First-principles data

crystal	space group	functional	calculated band-gap energy [eV]
Ni$_{9}$Pt$_{2}$Co	P4/mmm	LDA	0.00